Simulation summary

Q: What does PBEsol give for CoOF (space group #92) (spins up-down-up-down)?
A: The net magnetization is 0.00 μB/atom.

Task: estimate the HSE06+D3(BJ) result for GeSbTe3 (space group #148).
Answer: calculated bandgap 0.35 eV